Calculated properties

Within r²SCAN+D3(BJ), MgHfO$_3$ (magnesium hafnate) [R$\bar{3}$, rhombohedral] (remark: doubtful) is found to have a hole mass (harmonic mean over directions) of 2.127 m_e. Sn$_2$Ge$_3$SiN$_8$ [R3m, rhombohedral] was studied in mBJ (remark: doubtful), where its hole mass (harmonic mean over directions) equals 1.614 m_e. Within AK13, BaCaScNbO$_6$ [F$\bar{4}$3m, cubic] (remark: doubtful) is found to have a hole mass (harmonic mean over directions) of 1.605 m_e. Within DFT-LDA, InAl$_5$As$_4$P$_2$ [P3m1, trigonal] is found to have a hole mass (harmonic mean over directions) of 0.301 m_e. Cs$_3$KH$_4$O$_4$ [P1, triclinic] was studied in r²SCAN (remark: doubtful), where its hole mass (harmonic mean over directions) equals 2.250 m_e. Within GGA-PBEsol, ScGa2Cu3O6 [C2/m] (remark: doubtful: it relaxed to a cell whose proportions differ from the given one's by over 8%) is found to have a hole mass (harmonic mean over directions) of 4.000 m_e, a shear modulus (Hill average) of 52.99 GPa, a Young's modulus (Hill average) of 143.0 GPa, a highest zone-centre vibration of the computed cell of 697.3 cm⁻¹, an energy of mixing from ScCuO2 and GaCuO2 in the R-3m structure of 27.51 meV/atom and a Poisson's ratio (Hill average) of 0.349. Within DFT-LDA, YRhTe [F$\bar{4}$3m, cubic] is found to have a hole mass (harmonic mean over directions) of 0.165 m_e, a shear modulus (Hill average) of 52.32 GPa, a Young's modulus (Hill average) of 136.8 GPa, an elastic constant C11 of 193.7 GPa and an elastic constant C12 of 80.23 GPa. Within r²SCAN, Ba2SbNbO6 [C2/m] (remark: doubtful) is found to have a hole mass (harmonic mean over directions) of 0.309 m_e. Within r²SCAN, Ca$_4$SnPbTe$_6$ [C2/m, monoclinic] is found to have a hole mass (harmonic mean over directions) of 0.219 m_e, a highest zone-centre vibration of the computed cell of 191.6 cm⁻¹ and an energy of mixing from Ca2SnTe3 and Ca2PbTe3 in the Immm structure of 0.218 meV/atom. monoclinic GaTaOCl₄ [C2] was studied in r²SCAN+rVV10, where its hole mass (harmonic mean over directions) equals 0.792 m_e. BiAsTe$_3$ [P2$_1$/m, monoclinic] was studied in MVS, where its hole mass (harmonic mean over directions) equals 0.497 m_e. Cd$_3$ZnSe$_2$Te$_2$ [Amm2, orthorhombic] was studied in DFT-LDA (remark: doubtful: the gap is so narrow that the bands may be inverted), where its hole mass (harmonic mean over directions) equals 0.071 m_e. TlMgYCl6 [P312] was studied in GGA-PBEsol, where its hole mass (harmonic mean over directions) equals 0.794 m_e, its shear modulus (Hill average) equals 7.52 GPa, its Young's modulus (Hill average) equals 19.92 GPa, its elastic constant C11 equals 39.71 GPa and its elastic constant C12 equals 20.74 GPa. Cs3Nb2BiO9 [P-3m1] was studied in vdW-DF3-opt1 (remark: doubtful: the gap is so narrow that the bands may be inverted), where its hole mass (harmonic mean over directions) equals 1.422 m_e. Mg$_3$CdO$_2$S$_2$ [C2, monoclinic] was studied in DFT-LDA, where its hole mass (harmonic mean over directions) equals 3.130 m_e. Sr2La2O2Te3 [C2/m] was studied in GGA-PBEsol, where its hole mass (harmonic mean over directions) equals 0.381 m_e, its shear modulus (Hill average) equals 18.54 GPa, its Young's modulus (Hill average) equals 48.11 GPa, its Poisson's ratio (Hill average) equals 0.297 and its longitudinal speed of sound in a polycrystal equals 3.382 km/s. RbK2Ag3Sb2 [R-3m] was studied in GGA-PBEsol (remark: doubtful), where its hole mass (harmonic mean over directions) equals 0.485 m_e. Within rVV10, SrOBr [C2/m] (remark: doubtful) is found to have a hole mass (harmonic mean over directions) of 2.196 m_e. Within r²SCAN+rVV10, Hf2SnZrSe8 [P3m1] is found to have a hole mass (harmonic mean over directions) of 0.299 m_e. Within AM05, CsLiSeO$_4$ [F$\bar{4}$3m, cubic] (remark: doubtful) is found to have a hole mass (harmonic mean over directions) of 2.437 m_e. Within r²SCAN, AgSc$_2$AsSe$_2$ [I$\bar{4}$m2, tetragonal] is found to have a hole mass (harmonic mean over directions) of 0.970 m_e. Within GGA-PBEsol, K$_2$SnCl$_6$ (potassium hexachlorostannate(IV)) [P$\bar{3}$m1, trigonal] (remark: doubtful) is found to have a hole mass (harmonic mean over directions) of 1.619 m_e. Within LDA+U, La2Ti2O7 [C2/m] is found to have a hole mass (harmonic mean over directions) of 1.521 m_e. Li$_2$SiF$_6$ (lithium fluorosilicate) [P$\bar{3}$1m, trigonal] was studied in r²SCAN (remark: doubtful), where its hole mass (harmonic mean over directions) equals 6.600 m_e. Within EV93, Li$_2$CaMgBr$_6$ [R3, rhombohedral] is found to have a hole mass (harmonic mean over directions) of 1.127 m_e. Within MS2, LaScCu2O2Te2 [P4mm] (remark: doubtful) is found to have a hole mass (harmonic mean over directions) of 0.396 m_e. Within vdW-DF-C09, Na2TlBiIBr5 [P1] is found to have a hole mass (harmonic mean over directions) of 1.124 m_e. Within r²SCAN, CaLaAsTe [R3m, rhombohedral] is found to have a hole mass (harmonic mean over directions) of 0.559 m_e, a shear modulus (Hill average) of 32.01 GPa, a Young's modulus (Hill average) of 79.39 GPa, an elastic constant C11 of 94.88 GPa and an elastic constant C12 of 27.85 GPa. TaSe$_2$H [R3m, rhombohedral] was studied in r²SCAN+D3(BJ), where its hole mass (harmonic mean over directions) equals 0.953 m_e. Within TASK, Cd2Pb2S3Se [Pmm2] is found to have a hole mass (harmonic mean over directions) of 0.839 m_e. Within r²SCAN, Li2BaI4 [C2/m] (remark: doubtful: two programs disagree under PBEsol) is found to have a hole mass (harmonic mean over directions) of 1.232 m_e. In4AlAs5 [I-4m2] was studied in r²SCAN, where its hole mass (harmonic mean over directions) equals 0.086 m_e, its shear modulus (Hill average) equals 31.62 GPa, its Young's modulus (Hill average) equals 80.92 GPa, its elastic constant C11 equals 110.5 GPa and its elastic constant C12 equals 26.15 GPa.